Calculated properties

Within r2SCAN+U, Ti3Ru2Ir3Si2O20 [Cmm2] is found to have an incompressibility of 274 GPa.
HfNi6Si [P4/mmm] was studied in r²SCAN, where its incompressibility equals 216 GPa.
Mn2O(PO4) [C2/c] was studied in r2SCAN+U, where its incompressibility equals 131 GPa.
BaYZr2O5N [P1] was studied in r²SCAN, where its incompressibility equals 153 GPa.
Within r²SCAN, Fe7Al [Im-3m] is found to have an incompressibility of 173 GPa.
Within r²SCAN, Ba2RhO5 [Pnma] is found to have an incompressibility of 87 GPa.
W3OsC2 [P-6m2] was studied in r²SCAN, where its incompressibility equals 380 GPa.
NiPd6Te [Fm-3m] was studied in GGA-PBEsol, where its incompressibility equals 181 GPa.
Within r²SCAN, KSr5Ti4V2N12 [P4mm] is found to have an incompressibility of 124 GPa.
CsCl-type PdIn was studied in DFT-LDA, where its incompressibility equals 152 GPa.
NbWO4 [P2/c] was studied in r2SCAN+U, where its incompressibility equals 211 GPa.
Within r2SCAN+rVV10, Bi2Pd2O2Te [I4mm] is found to have an incompressibility of 84 GPa.
Within GGA-PBEsol, Cs5Ca10Br2Cl2F21 [C2] is found to have an incompressibility of 48 GPa.
Within r²SCAN, PdOs2O6 [Immm] is found to have an incompressibility of 234 GPa.
Within r²SCAN, chondrodite Mg5Si2O8F2 is found to have an incompressibility of 125 GPa.
Cu2MgSnS4 [I-4] was studied in r2SCAN+rVV10, where its incompressibility equals 74 GPa.
Within r²SCAN, MgCrRu2 [Fm-3m] is found to have an incompressibility of 220 GPa.
Within r²SCAN, LiCuMnSe2 [P3m1] is found to have an incompressibility of 41 GPa.
NbCr3C3 [R3m] was studied in r²SCAN, where its incompressibility equals 178 GPa.
ordered Mg3Sb1.5P0.5 [Ia-3] was studied in r2SCAN+rVV10, where its incompressibility equals 47 GPa.
Within r²SCAN, Heusler Co2ZrSn [Fm-3m] is found to have an incompressibility of 162 GPa.
Within r²SCAN, W2Be2C3 [P63/mmc] is found to have an incompressibility of 324 GPa.
Within r²SCAN, GaMoO4 [I41/a] is found to have an incompressibility of 273 GPa.
Within r²SCAN, MnAlB [C2/m] is found to have an incompressibility of 145 GPa.